Task: estimate the PBEsol result for B20 nickel monosilicide (space group P2$_1$3) (remark: doubtful: it includes the strain energy of another functional's geometry).
Answer: formation energy -0.48 eV per atom
Experimentally, NiSi (Pnma) has a formation enthalpy of -89.6 kJ/mol (298 K).

Task: estimate the LDA result for WSi$_3$C$_4$ (space group P3m1) (remark: doubtful: it includes the strain energy of another functional's geometry).
Answer: formation energy -0.01 eV per atom

Task: estimate the PBE result for PtIrNi$_2$Si$_4$ (space group Pm).
Answer: formation energy -0.60 eV per atom

Q: What does MS2 give for La$_2$YScO$_6$ (space group Pm) (remark: doubtful: it includes the strain energy of another functional's geometry)?
A: The formation energy is -3.60 eV per atom.

Q: What does PET-OMat-S (machine-learned potential) give for PbGe$_3$Te$_4$ (space group Cm)?
A: The formation energy is -0.16 eV per atom.

Q: What does PET-OMat-S (machine-learned potential) give for Hf2W2C3 (space group R-3m)?
A: The formation energy is -0.23 eV per atom.

Q: What does PBEsol give for PtIrSi (space group F$\bar{4}$3m)?
A: The formation energy is -0.03 eV per atom.

Task: estimate the PBEsol result for a 2D sheet of SnGeBi$_4$Se$_4$Te$_4$.
Answer: formation energy -0.23 eV per atom

Task: estimate the SevenNet-0 (machine-learned potential) result for Ti$_2$Ta$_2$NbNi$_5$ (space group P4/mmm).
Answer: formation energy -0.22 eV per atom

Q: What does revPBE give for GeTaCSn (space group P3m1) (remark: doubtful: it includes the strain energy of another functional's geometry)?
A: The formation energy is 0.59 eV per atom.

Task: estimate the PET-OMat-S (machine-learned potential) result for CdHg$_2$Zn$_5$S$_8$ (space group Pm).
Answer: formation energy -0.60 eV per atom

Q: What does LAK give for Pb$_3$SeO$_6$ (space group Cmcm) (remark: doubtful: it includes the strain energy of another functional's geometry)?
A: The formation energy is -1.25 eV per atom.

Task: estimate the LDA result for InAlGaSb$_3$ (space group Cm).
Answer: formation energy -0.13 eV per atom

Task: estimate the PBE+D3(BJ) result for HfPtS2Se2 (space group Pm).
Answer: formation energy -0.89 eV per atom

Task: estimate the PBEsol result for Zn2PF (space group R-3m).
Answer: formation energy -0.62 eV per atom

Task: estimate the PBEsol result for SnIn$_2$Te$_4$ (space group I$\bar{4}$m2).
Answer: formation energy -0.17 eV per atom

Task: estimate the PBEsol result for ordered PbGe$_{0.5}$Sn$_{0.5}$ (space group R3m).
Answer: formation energy 0.25 eV per atom

Q: What does PBE give for LaSc$_2$AlN$_4$ (space group I$\bar{4}$m2)?
A: The formation energy is -1.17 eV per atom.

Q: What does MACE-MPA-0 (machine-learned potential) give for Ag2Cu3NiSn2 (space group Pm)?
A: The formation energy is 0.04 eV per atom.

Task: estimate the PBEsol result for ordered Ge$_{0.5}$Si$_{0.5}$C (space group P6$_3$mc).
Answer: formation energy 0.06 eV per atom

Q: What does PBEsol give for PbCaO2 (space group P-6m2)?
A: The formation energy is -1.92 eV per atom.

Task: estimate the PET-OMat-S (machine-learned potential) result for CsCl-type titanium aluminide.
Answer: formation energy -0.27 eV per atom
Experimentally, TiAl (P4/mmm) has a formation enthalpy of -75 kJ/mol.

Q: What does TPSS give for ordered SnS$_{0.5}$Se$_{0.5}$ (space group Pmn2$_1$) (remark: doubtful: it includes the strain energy of another functional's geometry)?
A: The formation energy is -0.51 eV per atom.

Task: estimate the MACE-MPA-0 (machine-learned potential) result for InAlO$_3$ (space group I4/mcm).
Answer: formation energy -2.25 eV per atom